Computed values

Calculations on an In atom (bonded to 6 O; 3.97 Å from the defect) at an O vacancy holding one H (charge +1; as H on metal; the missing O was bonded to 2 In, 1 Ga and 1 Zn; nearest metals In at 2.0 Å, In at 2.1 Å, Ga at 2.7 Å, Zn at 2.9 Å and Zn at 3.0 Å) in amorphous 3:2:1 indium-gallium-zinc oxide with HSE06 on r2SCAN geometries (remark: such values missed their lab check, which had only other elements; a learned potential made the glass) yield a ¹¹⁵In NMR quadrupolar coupling parameter C_Q of -190 MHz.

With LAK on r2SCAN geometries, we obtain for an O atom (bonded to 2 Ga and 1 Zn; 3.25 Å from the defect) at interstitial H (charge +1; as a hydroxyl; nearest metals Ga at 2.5 Å, Ga at 2.6 Å, Ga at 3.1 Å, Ga at 3.4 Å and Ga at 3.5 Å) in amorphous gallium zinc oxide with an atomic Ga:Zn ratio of 5:1 (remark: such values missed their lab check; a learned potential made the glass; the sign means little, as η is near 1) a NQCC C_Q for ¹⁷O of -4.68 MHz.

With r2SCAN molecular dynamics, we obtain for the nitrogen recoil atom in GaN (space group P63mc, hexagonal) (wurtzite-type, 192-atom supercell at 0 K, one trajectory, recoil atom 4-fold coordinated by Ga, launched with 32.6 eV along [0.11 0.08 -0.19 -1], 10° from head-on with a bonding partner, Ga atom 1.9 Å along the launch line and 0.3 Å off it) an E_pot(t = 2.66 fs) − E_pot(perfect crystal) of 5.88 eV, an E_pot(t = 3.74 fs) − E_pot(perfect crystal) of 14.36 eV, an E_pot(t = 5.52 fs) − E_pot(perfect crystal) of 26.21 eV, an E_pot(t = 7.79 fs) − E_pot(perfect crystal) of 10.85 eV, an E_pot(t = 11.63 fs) − E_pot(perfect crystal) of 3.99 eV and an E_pot(t = 17.06 fs) − E_pot(perfect crystal) of 10.26 eV.

Calculations on a Cr(Ga) center in alpha-Ga2O3 (space group R-3c, rhombohedral) (uncharged, 3 unpaired e⁻) with PBEsol yield a Cr–O interatomic distance (3 closest O neighbours) of 1.96 Å, a Cr–O stretching force constant for the 3 nearest O neighbors of 5.9 eV/Å², a d(Cr–O) for the 4th–6th nearest O atoms of 2.01 Å and a bond-stretching force constant k between Cr and its 4th through 6th closest O atoms of 4.5 eV/Å².